Calculated properties

Q: What does DFT-HSE06 give for Br substituting for Te (next to 3 Ba, 2 Ca and 1 Sr) in Ba2SrCaTe4 (P2/m) (1 in 16) (remark: doubtful: it includes the strain energy of another functional's geometry)?
A: The substitution energy E_sub is 0.35 eV.

Q: What does r2SCAN+D3(BJ)-ATM give for P substituting for O in Ba2ScSbO6 (Fm-3m) (1 in 24)?
A: The substitution energy E_sub is 8.07 eV.

Q: What does MS-PBEl give for a beryllium dopant on a gallium site in B2 CoGa (1 in 16) (remark: doubtful: it includes the strain energy of another functional's geometry)?
A: The substitution energy E_sub is -0.17 eV.

Task: estimate the r2SCAN+SOC result for Ga substituting for Pb (site 2 of 2) in LiIrPb2O6 (R3) (1 in 8).
Answer: substitution energy E_sub -1.41 eV

Task: estimate the SCAN+rVV10 result for a rhodium dopant on an arsenic site in Cu₃AsS₄ (I4̄2m, #121) (1 in 4) (remark: doubtful: it includes the strain energy of another functional's geometry).
Answer: substitution energy E_sub -0.30 eV

Task: estimate the DFT-r2SCAN result for a lutetium dopant on a manganese site in τ-manganese aluminum (P4/mmm, #123) (1 in 16).
Answer: substitution energy E_sub 1.12 eV

Task: estimate the DFT-HSE06 result for a silver dopant on a mercury site in MgHgSi₂P₄ (I4̄, #82) (1 in 5) (remark: doubtful: it includes the strain energy of another functional's geometry).
Answer: substitution energy E_sub 0.94 eV

Q: What does DFT-HSE06 give for a ruthenium dopant on a rhodium site in manganese rhodium phosphide MnRhP (P31m, #157) (1 in 9) (remark: doubtful: it includes the strain energy of another functional's geometry)?
A: The substitution energy E_sub is 0.15 eV.